{"compound": "K2EuSiSe5", "space_group": "No. 14", "method": "optB86b-vdW", "remark": "in its own antiferromagnetic order", "magnetic moment [μB/atom]": 0.0}
{"compound": "GaN (gallium nitride)", "observed": "static permittivity 8.9 (2H)", "method": "PBEsol", "static dielectric constant": 10}
{"compound": "Rb2Zn3(SeO3)4", "space_group": "No. 14", "method": "PBE", "computed band gap [eV]": 4.1}
{"compound": "CeB6 (cerium hexaboride)", "space_group": "No. 221", "observed": "Debye temperature 390 K", "method": "vdW-DF2", "longitudinal speed of sound [km/s]": 8.32, "transverse speed of sound [km/s]": 5.15, "Debye temperature [K]": 760}